1. copper(111) (space group Fm-3m, #225), 10.3-Å-thick slab: EAM (force field) surface formation energy 1.24 J/m^2 [measured: Cu (Fm-3m): mean surface energy = 1.67 J/m² (solid-vapour, used for boundary data at 1065 C)]
2. PbSn(11-20) (space group R-3m, #166), 10.2-Å-thick slab: DFT-PBEsol surface formation energy 0.42 J/m^2